DFT results

atomic Sc adsorbed on Al/Sc-terminated Al3Sc(111) precovered with 12.1 N per nm² (1.16 nm² cell) was studied in rev-vdW-DF2 (remark: the surface itself rearranges; the layer rearranges into a higher form than its reference, and a lower one may exist; the layer has a lower arrangement that the search missed; may include a further rebuilding of the surface), where its shortest Sc-Sc bond length at the adsorbate/surface interface equals 2.77 Å and its minimum adsorbate–surface Sc–Al distance equals 3.33 Å.